DFT results

rev-vdW-DF2 predicts that WTi2S2Se4 in P3m1 (-3% (0001) biaxial strain, out-of-plane dimension fixed) has an energy relative to the unstrained cell of 23.50 meV/atom and a mean in-plane stress, positive in tension of -6.156 GPa.
PET-OMat-S (machine-learned potential) predicts that Fe3CoPd2Ni6 in P4mm (biaxially strained by +1.5% in the (110) plane) has an energy relative to the unstrained cell of 5.632 meV/atom and a mean in-plane stress, positive in tension of 5.036 GPa.
MACE-MPA-0 (machine-learned potential) predicts that BaCu2SnGe in I4mm (+2.4% (001) biaxial strain, out-of-plane dimension fixed) has an energy relative to the unstrained cell of 10.12 meV/atom and a mean in-plane stress, positive in tension of 2.835 GPa.
PET-OMat-S (machine-learned potential) gives MgHg7S4Se4 in P3m1 (+2.4% (11-20) biaxial strain, out-of-plane dimension fixed) an energy relative to the unstrained cell of 9.827 meV/atom and a mean in-plane stress, positive in tension of 2.197 GPa.
r²SCAN gives delafossite copper aluminum oxide in R-3m (+2% uniaxial strain parallel to [1-100]) an energy relative to the unstrained cell of 3.314 meV/atom and a uniaxial stress, positive in tension of 5.578 GPa.
GAM predicts that Hg3TeSe2 in Cmc21 (-1% uniaxial strain along [001]) has an energy relative to the unstrained cell of 0.595 meV/atom and a uniaxial stress, positive in tension of -0.475 GPa.
CHGNet 0.3.0 (machine-learned potential) predicts that TiMn4Al in F-43m (biaxially strained by -3% in the (111) plane) has an energy relative to the unstrained cell of 19.20 meV/atom and a mean in-plane stress, positive in tension of -8.346 GPa.
GGA-PBEsol predicts that CuGaTeS in Cc (+2% (001) biaxial strain, out-of-plane dimension fixed) (remark: doubtful: two programs disagree under PBEsol) has an energy relative to the unstrained cell of 7.602 meV/atom.
PET-OMat-S (machine-learned potential) gives La2Au3Al4Ge in P-4m2 (-2% uniaxial strain parallel to [100]) an energy relative to the unstrained cell of 2.847 meV/atom and a uniaxial stress, positive in tension of -2.128 GPa.
MACE-MPA-0 (machine-learned potential) gives Ga4As3Bi in P-43m (shear strain of +4.5% between the [001] and [110] directions) an energy relative to the unstrained cell of 5.329 meV/atom and a shear stress of 1.449 GPa.
SevenNet-l3i5+D3(BJ) (machine-learned potential) gives magnesium indium sulfide (MgIn2S4) in P63mc (under uniaxial strain of +1% in the [1-100] direction, other dimensions fixed) an energy relative to the unstrained cell of 0.602 meV/atom and a uniaxial stress, positive in tension of 0.826 GPa.
GGA-PBEsol predicts that AlB2-type yttrium disilicide (shear strain of +1.12% between the [1-100] and [11-20] directions) (remark: doubtful: the k-mesh, or the interpolation on it, may be too coarse) has an energy relative to the unstrained cell of -0.295 meV/atom and a shear stress of -0.321 GPa.